Ba5Bi2O2 (P4/mmm) by GGA-PBEsol => E_form -1.71 eV atom⁻¹
CaMn2Ge2 (Fmmm) by HSE06 hybrid DFT => computed electronic band gap 0.00 eV
Be2Hg2Se3S (Pm) by HSE06 hybrid DFT => computed electronic band gap 1.47 eV
Pd3TeS3Se2 (Cm) by r2SCAN+D3(BJ)+SOC => volume 19.0 A^3/atom
Co2Fe3 (C2/m), (001)-plane biaxial strain: -2.4% by r2SCAN meta-GGA => density of electronic states g(E) within roughly 0.2 eV on either side of the Fermi level 0.458 states/eV per atom, spin polarization near the Fermi level -40.06 %, largest local magnetic moment (spin contribution) 2.829 Bohr magnetons, elastic strain energy 18.18 meV atom⁻¹, average in-plane stress (σ_xx + σ_yy)/2 (tensile > 0) -10.72 GPa
NbSn (P213) by DFT-LDA => density of electronic states g(E) within roughly 0.2 eV on either side of the Fermi level 0.522 states/eV per atom
Pd3PtAg2S6 (P-3m1) by MACE-MPA-0 (machine-learned potential) => c11 94.25 GPa, c12 44.14 GPa, c13 33.76 GPa, c33 55.22 GPa, c44 -5.07 GPa, max. Γ phonon freq. (computed cell) 328.8 cm⁻¹
BaAu3Si (I4mm) by PET-MAD-S 1.6 (machine-learned potential) => incompressibility 75 GPa
lithium iodate (P63), at 5 GPa by HSE06 hybrid DFT => computed direct band gap 4.869 eV
In3AlP3Sb (R3m) by r2SCAN meta-GGA => lowest zone-center optical phonon frequency (negative if imaginary) 35.17 cm⁻¹
La3As2Se (Immm), lattice parameters set to La3As2S values by DFT-LDA => density of electronic states g(E) within roughly 0.2 eV on either side of the Fermi level 0.315 states/eV per atom
CsRbV2N4 (F-43m) by PBE0+SOC => computed electronic band gap 1.90 eV
NbCoNiAl (F-43m), uniaxial strain ∥ [111]: +2% by optB88-vdW => net magnetic moment μ 0.20 μ_B/atom
Y2AsN (P4/mmm), at 2.5 GPa by HSE06 hybrid DFT => computed electronic band gap 0.00 eV
SrAgZnSi2 (I-4m2) by HSE06 hybrid DFT => c33 144.5 GPa, c44 62.20 GPa, Poisson's ratio (Voigt–Reuss–Hill average) 0.203, longitudinal acoustic velocity (polycrystalline average) 5.147 km/s, v_t (polycrystal) 3.141 km/s, Debye temperature from elastic constants 381.9 K
Cd8S3Se5 (R3m) by r2SCAN meta-GGA => E_form -0.78 eV atom⁻¹